Computed values

amorphous InGaZnO_x (In/Ga/Zn molar ratio 1/3/6), O atom (bonded to 1 In, 1 Ga and 1 Zn at 1.82 to 2.12 Å) (the lower in coupling of 2 such), defect-free, melt-quenched sample 8 by r2SCAN meta-GGA (remark: such values missed their lab check; a learned potential made the glass) → ¹⁷O C_Q -4.40 MHz, asymmetry ηQ of the quadrupole coupling tensor 0.44
amorphous In-Ga oxide (In:Ga = 2:1), O atom (bonded to 4 In; 3.61 Å from the defect) at an O vacancy holding one H (charge -1; as H on metal; the missing O was bonded to 1 In and 2 Ga; nearest metals In at 1.5 Å, Ga at 2.1 Å, Ga at 2.1 Å, In at 3.2 Å and Ga at 3.4 Å) by HSE06 on r2SCAN geometries (remark: such values missed their lab check; a learned potential made the glass; the structure isn't a minimum in HSE06; it may ionize in a larger cell; metals trap two of the electrons, and in HSE06 such forms are almost never as stable as charge +1) → ¹⁷O C_Q 1.49 MHz
amorphous Ga-Zn-O with Ga:Zn = 5:1, O atom (bonded to 2 Ga and 1 Zn at 1.83 to 2.06 Å), defect-free, melt-quenched sample 6 by HSE06 on r2SCAN geometries (remark: such values missed their lab check; a learned potential made the glass) → ¹⁷O C_Q -3.87 MHz
amorphous Ga-Zn oxide (Ga:Zn = 1:5), O atom (bonded to 1 Ga and 2 Zn at 1.82 to 1.95 Å), defect-free, quenched sample 5 by r2SCAN meta-GGA (remark: such values missed their lab check; a learned potential made the glass) → ¹⁷O C_Q 4.24 MHz, asymmetry ηQ of the quadrupole coupling tensor 0.71
amorphous Ga-Zn-O with Ga:Zn = 2:1, O atom (bonded to 3 Ga; 3.36 Å from the defect) at an O vacancy (charge +2; the missing O was bonded to 2 Ga and 1 Zn; nearest metals Ga at 1.8 Å, Zn at 2.3 Å, Ga at 2.4 Å, Ga at 3.1 Å and Ga at 3.1 Å) by LAK on r2SCAN geometries (remark: such values missed their lab check; a learned potential made the glass) → ¹⁷O C_Q 4.51 MHz
amorphous In-Ga-O with In:Ga = 1:5, O atom (bonded to 3 Ga; 1.68 Å from the defect) at interstitial H (charge -1; as a hydroxyl; nearest metals Ga at 2.2 Å, In at 2.6 Å, Ga at 2.8 Å, Ga at 2.8 Å and Ga at 3.1 Å) by LAK on r2SCAN geometries (remark: such values missed their lab check; a learned potential made the glass; metals trap two of the electrons, and in HSE06 such forms are almost never as stable as charge +1; includes a lasting rearrangement of the glass) → ¹⁷O C_Q 3.49 MHz
amorphous Ga-Zn-O with Ga:Zn = 1:1, O atom (bonded to 3 Ga and 1 Zn; 3.79 Å from the defect) at interstitial H (charge +1; as a hydroxyl; nearest metals Ga at 2.3 Å, Zn at 2.4 Å, Zn at 2.5 Å, Ga at 2.7 Å and Ga at 2.8 Å) by LAK on r2SCAN geometries (remark: such values missed their lab check; a learned potential made the glass) → ¹⁷O C_Q 2.67 MHz
am-Ga₂O₃, O atom (bonded to 4 Ga; 3.14 Å from the defect) at interstitial H (charge +1; as a hydroxyl; nearest metals Ga at 2.3 Å, Ga at 2.6 Å, Ga at 2.7 Å, Ga at 2.7 Å and Ga at 2.9 Å) by r2SCAN meta-GGA (remark: such values missed their lab check; a learned potential made the glass) → ¹⁷O C_Q 1.64 MHz, asymmetry ηQ of the quadrupole coupling tensor 0.58
amorphous In-Zn-O with In:Zn = 2:1, O atom (bonded to 4 In; 3.48 Å from the defect) at an O vacancy holding one H (charge +1; as H on metal; the missing O was bonded to 2 In and 2 Zn; nearest metals Zn at 2.2 Å, Zn at 2.3 Å, In at 2.3 Å, In at 2.6 Å and In at 3.0 Å) by r2SCAN meta-GGA (remark: such values missed their lab check; a learned potential made the glass) → ¹⁷O C_Q -1.97 MHz, asymmetry ηQ of the quadrupole coupling tensor 0.52